Calculated properties

Cd$_3$PbS$_3$Se in P4/mmm by GGA-PBEsol → ΔE$_f$ -0.5 eV/atom
SiO$_2$ in I4$_1$/amd, starting from the I41/amd structure by MACE-MPA-0+D3(BJ) (machine-learned potential) → ΔE$_f$ -2.9 eV/atom; vs lab value: SiO2 (α-tridymite): formation enthalpy = -909.06 kJ/mol (298 K)
La$_{10}$Ag$_8$LiZn in I4/mmm by r²SCAN → ΔE$_f$ -0.2 eV/atom
Ti$_3$Co$_3$Al$_2$ in R32 by N12 → ΔE$_f$ -0.4 eV/atom
Bi$_2$GaSbTe$_6$ in P1 by r²SCAN+rVV10 → ΔE$_f$ -0.2 eV/atom
LiHfPd2 in Fm-3m by r²SCAN → ΔE$_f$ -0.6 eV/atom
PtTaS2Se2 in C2/m by TM (remark: doubtful: it includes the strain energy of another functional's geometry) → ΔE$_f$ -0.6 eV/atom
LiAlPb2O6 in P-31m by GGA-PBEsol → ΔE$_f$ -1.5 eV/atom
Cu$_3$NbSe$_4$ in I-42m by SCAN (remark: doubtful: it includes the strain energy of another functional's geometry) → ΔE$_f$ -0.4 eV/atom
SnGe4Te5 in C2/m by SevenNet-l3i5 (machine-learned potential) → ΔE$_f$ -0.1 eV/atom
CdGeTeO6 in P-31c by MS0 (remark: doubtful: it includes the strain energy of another functional's geometry) → ΔE$_f$ -1.4 eV/atom
CaPd4In2Sn in R-3m by PET-OMat-S (machine-learned potential) → ΔE$_f$ -0.6 eV/atom